Crystal & Space group & System & Method & Result & experiment \\
\hline
rock-salt LaTe & Fm3̄m, No. 225 & - & DFT (PBE) & lattice constant a 6.480 Å; density 6.505 g/cm³; mean distance to the nearest neighbour 3.240 Å & a = 6.429 Å (NaCl type), density 6.68 g/cm³ (cubic, theoretical density) \\
tantalum niobium tungsten oxide TaNb₂WO₈ & P1̄, No. 2 & -2% uniaxial strain along [010] & DFT (r2SCAN) & lattice constant a 4.978 Å; lattice constant b 5.542 Å; lattice constant c 5.698 Å; density 8.196 g/cm³; mean distance to the nearest neighbour 1.994 Å; shortest distance from O to its first shell of neighbours 1.960 Å & - \\
ordered W₀.₅Mo₀.₅O₃ & Pmm2, No. 25 & +1.5% uniaxial strain along [001] & DFT (PBEsol) & lattice constant a 3.759 Å; lattice constant b 7.469 Å; lattice constant c 4.012 Å; density 5.540 g/cm³; mean distance to the nearest neighbour 1.814 Å; shortest distance from W to its first shell of neighbours 1.759 Å & - \\
ordered Mg₀.₄Zn₀.₆O & R3m, No. 160 & - & DFT (PBE) & lattice constant a 3.268 Å; lattice constant c 39.79 Å; density 4.396 g/cm³; mean distance to the nearest neighbour 1.992 Å; shortest distance from Mg to its first shell of neighbours 1.985 Å; longest distance from Mg to its first shell of neighbours 1.993 Å & - \\
lanthanum iron silicide LaFe₄Si₂ & Pnnm, No. 58 & - & DFT (PBE) & lattice constant a 6.717 Å; lattice constant b 15.54 Å; lattice constant c 4.048 Å & - \\
ordered Sn₀.₂₅Si₀.₇₅O₂ & Pmmm, No. 47 & +1% biaxial strain in the (001) plane & DFT (PBEsol) & lattice constant a 2.844 Å; lattice constant b 6.221 Å; lattice constant c 6.199 Å; density 5.011 g/cm³; mean distance to the nearest neighbour 1.820 Å; shortest distance from Si to its first shell of neighbours 1.733 Å & - \\
rhodium sulfide Rh₂S₃ & R3̄c, No. 167 & at 3 GPa & DFT (PBE) & lattice constant a 5.970 Å; lattice constant c 15.72 Å; density 6.201 g/cm³; mean distance to the nearest neighbour 2.341 Å; shortest distance from S to its first shell of neighbours 2.341 Å; longest distance from S to its first shell of neighbours 2.387 Å & Rh2S3 (Pbcn) at ambient pressure: density 6.4 g/cm³ (298 K) \\
ordered Si₀.₅Ge₀.₅ & Imm2, No. 44 & - & DFT (PBE) & lattice constant a 3.967 Å; lattice constant b 3.973 Å; lattice constant c 16.82 Å; density 3.785 g/cm³; mean distance to the nearest neighbour 2.415 Å; shortest distance from Si to another atom 2.389 Å & - \\
gamma-TiCu & P4/nmm, No. 129 & -1% uniaxial strain along [001] & DFT (PBE) & lattice constant a 3.139 Å; lattice constant c 5.862 Å; density 6.404 g/cm³; mean distance to the nearest neighbour 2.609 Å; shortest distance from Ti to its first shell of neighbours 2.641 Å; longest distance from Ti to its first shell of neighbours 3.139 Å & unstrained TiCu (amorphous): density 6.25 g/cm³; unstrained TiCu (γ, B11, P4/nmm): a = 3.12, c = 5.9 Å \\
CoPd₃GeSi₃ & Pm, No. 6 & -1% biaxial strain in the (001) plane & DFT (PBEsol) & lattice constant a 5.444 Å; lattice constant b 3.330 Å; lattice constant c 6.145 Å; density 7.975 g/cm³; mean distance to the nearest neighbour 2.366 Å; shortest distance from Ge to its first shell of neighbours 2.383 Å & - \\
tin oxide SnO & - & isolated sheet & DFT (PBE) & lattice constant a 3.846 Å; mean distance to the nearest neighbour 2.255 Å; height between the outermost atoms 2.356 Å & - \\
niobium tungsten sulfide NbW₃S₈ & Cm, No. 8 & -3% uniaxial strain along [010] & r2SCAN+D3(BJ) & lattice constant a 11.23 Å; lattice constant b 6.247 Å; lattice constant c 6.334 Å; density 7.031 g/cm³; mean distance to the nearest neighbour 2.395 Å; shortest distance from W to its first shell of neighbours 2.390 Å & - \\